Calculated properties

At the r2SCAN level, Hf2Au6Zn (space group C2/m) shows a bare Drude plasma energy of 3.99 eV, a minimum unscreened ħω_p over polarizations of 3.25 eV, a lowest plasmon energy ħω_pl of 11.88 eV, a fraction of incident sunlight absorbed by an opaque specimen of 46 %, a visible light transmittance of a 10 nm film of 26 % and a spectral extent of optical hyperbolicity of 0.00 eV. According to r2SCAN, SrMg$_{2}$In (space group Cmcm) has a bulk modulus K of 33 GPa. According to r2SCAN+rVV10, Ba$_{2}$Au$_{2}$Sb (space group C2/m) has a nearest-neighbour Au–Au distance of 2.76 Å, a nearest-neighbour bond length d(Au–Sb) of 2.78 Å and a nearest-neighbour bond length d(Ba–Au) of 3.44 Å. According to r2SCAN, CsRbGa$_{2}$As$_{2}$O$_{7}$ (space group Imm2) has a bulk/shear modulus ratio of 2.93, a P-wave velocity V$_{P}$ of 4.23 km s⁻¹, a shear wave velocity of 2.05 km s⁻¹, a mean sound velocity v$_{m}$ of 2.30 km s⁻¹, a Debye temperature θ$_{D}$ of 257 K and a minimal lattice thermal conductivity (k$_{min}$) of 0.65 W/mK.